Simulation summary

[r2SCAN+rVV10] zinc fluoride (110) with a rhodium (001) overlayer (remark: this method failed a lab check: a work of adhesion's change between two substrates): work of separation = 0.94 J/m², work of adhesion (at most twice the metal's surface energy) = 0.94 J/m², contact angle = 134 degrees